When In on Hf's site next to Ta on Hf's site in monoclinic HfO2 (P21/c) (charge +1, spin 1/2, about C1 symmetry, nucleus: O with 3 Hf at 2.03 to 2.16 Å, 2.74 Å from the atom with the most spin) is calculated with r2SCAN on HSE06 geometries, the ¹⁷O quadrupole coupling constant is -1.59 MHz and the Voronoi spin population of the atom is 0.084 electrons. We ran r2SCAN on HSE06 geometries on Vac(O)–Ca(Zr) in m-ZrO₂ (charge -1, spin 1/2, on the O site with 3 Zr at a mean 2.09 Å, about C1 symmetry, nucleus: O with 3 Zr at 2.09 to 2.26 Å and 1 Ca at 2.34 Å, 4.54 Å from the atom with the most spin) and found that its ¹⁷O quadrupole coupling constant is 1.77 MHz and its Voronoi spin population of the atom is 0.036 electrons. When Na on Al's site in alpha-Al2O3 (R-3c) (charge -1, spin 1/2, about C1 symmetry, nucleus: O with 4 Al at 1.87 to 2.00 Å, 2.78 Å from the atom with the most spin) is calculated with r2SCAN on HSE06 geometries, the ¹⁷O quadrupole coupling constant is 1.73 MHz and the Voronoi spin population of the atom is 0.023 electrons.